Task: estimate the optB88-vdW//rev-vdW-DF2 result for WBr5 on the Si-precovered (14.5 atoms nm⁻²), Si-terminated tetragonal WSi2(112) surface (1.24 nm² cell) (remark: the same calculation in rev-vdW-DF2 missed its lab check on clean surfaces; it may split as it lands; the search may have missed a lower arrangement of the layer).
Answer: adsorbate binding energy (negative = attractive) -3.31 eV and adsorption energy relative to that on the clean surface (positive = destabilized) 0.07 eV

Task: estimate the HSE06-D3(BJ)//r2SCAN+rVV10 with a CCSD(T) cluster correction result for the etch step (*N)3SiF + HCl(g) → (*N)2SiClF + *NH (HCl breaking the Si-N back bond) on NH2/NH-terminated a-Si3N4 (4.3 NH2 nm⁻², 4.3 NH nm⁻²) (at the Si that starts bonded to F at 1.61, N at 1.74, N at 1.74 and N at 1.75 Å, whose 1.74 Å bond breaks, 1.16 nm² cell) (remark: not checked against measurements; a proton is already shared or passed in the adsorbed state; one patch of a glass that a learned potential made; one site of one small amorphous model; the surface is metastable, as it has a lower form).
Answer: ΔE_ads prior to reaction (< 0 when bound) -0.92 eV